Calculated properties

| Compound | Space group | Case | Functional | Remark | E_form [eV] |
|---|---|---|---|---|---|
| Y10In3Te3 | P-62m | neutral antisite Te on the Y sublattice (TeY) (next to 3 In, 2 Te and 10 Y), 32-atom cell, μ_i = μ_i(pure element) | BEEF-vdW | doubtful: it includes the strain energy of another functional's geometry | 0.78 |
| Zr2TiN | Immm | neutral H interstitial (H_i), 36-atom cell, μ_i = μ_i(pure element) | r2SCAN+SOC | - | -0.78 |
| ZrWTi3C5 | R3m | neutral vacancy on the C sublattice (VC) (site 1 of 5), 40-atom cell, μ_i = μ_i(pure element) | HSE06 | doubtful: it includes the strain energy of another functional's geometry | 0.94 |
| SrMg8Zn4 | C2/m | neutral vacancy on the Zn sublattice (VZn), 26-atom cell, μ_i = μ_i(pure element) | HSE06 | doubtful: it includes the strain energy of another functional's geometry | 1.05 |